Calculated properties

formula & space group & case & theory & remark & result \\
\hline
C5 Ti3 V2 & - & (010)-oriented film, about 8 Å thick, with Ta for the outermost Ti & HSE06 hybrid DFT & - & density of states within about 0.2 eV of the Fermi level 0.307 states/eV per atom \\
Br6 Cs1 In2 Y1 & No. 146 & neutral yttrium antisite on the indium site (YIn) (site 2 of 2), 30-atom cell & DD-r²SCANH & - & theoretical widest gap near the Fermi level 2.137 eV; theoretical gap between filled and empty levels 1.939 eV; net spin moment of the cell 2 μB; largest spin moment on one atom 0.562 μB \\
Ba1 Ge1 Ni1(001) surface & No. 64 & 11.6 Å film & DFT (PBEsol) & - & density of states within about 0.2 eV of the Fermi level 0.990 states/eV per atom \\
Mo1 N4 Ta2 W1 & No. 156 & neutral tantalum antisite on the molybdenum site (TaMo), 32-atom cell, from the pure elements & DFT-LDA & doubtful: it includes the strain energy of another functional's geometry & defect formation energy -1.42 eV \\
C2 Mn3 Zn1 & No. 194 & - & DFT-LDA & - & density of states within about 0.4 eV of the Fermi level 0.673 states/eV per atom; spin polarisation near the Fermi level -5.66 %; largest spin moment on one atom 1.881 μB \\
F8 Ni2 Sr1 Zn1(100) surface & No. 65 & 10.2 Å film & r²SCAN+rVV10 & - & ionization potential 7.36 eV \\
Y4N2Te3 & C2/m & - & PET-MAD-S 1.6 (machine-learned potential) & - & volume 26.3 Å³ per atom \\
Ca1 Co1 Sb2(100) surface & No. 129 & 8.5 Å film & HISS & - & work function 4.26 eV \\
Fe2 Mn1 Ni2 Pd1(110) surface & No. 123 & 7.4 Å film & HSE06 hybrid DFT & - & density of states within about 0.2 eV of the Fermi level 0.253 states/eV per atom; spin polarisation near the Fermi level -22.19 %; largest spin moment on one atom 4.311 μB \\
Ba1 Cu2 Mg1(11-20) surface & No. 166 & 6.8 Å film & DFT (PBEsol) & - & surface energy 0.77 J/m² \\
Ge1 O8 Pb3 & No. 3 & - & r2SCAN meta-GGA & - & density 9.058 g/cm³; mean distance to the nearest neighbour 2.000 Å; lattice constant a 4.859 Å; lattice constant b 5.847 Å; lattice constant c 5.311 Å; β of the conventional cell 92.63 ° \\
La1 Pd6 Si4 & No. 187 & bismuth on the silicon site (BiSi) (9-fold site), 1 in 12 & optB86b-vdW & - & density of states within about 0.4 eV of the Fermi level 0.464 states/eV per atom \\